DFT results

Compound  Symmetry  Case  Functional  Isotropic ¹⁷O hyperfine constant A<sub>iso</sub> [MHz]  ¹⁷O dipolar hyperfine coupling T (A∥ = a<sub>iso</sub> + 2T) [MHz]  ¹⁷O nuclear quadrupole coupling e²Qq/h [MHz]  Spin density integrated over the atom's Voronoi cell [electrons]
alpha-quartz SiO<sub>2</sub>  P3<sub>2</sub>21, trigonal  O interstitial, charge +1, spin 1/2, about C1 symmetry, nucleus: O with 1 O at 1.31 Å and 1 Si at 1.78 Å, with the most spin  DD-PBE0 on HSE06 geometries  -57.8  -89.2  -13.8  0.487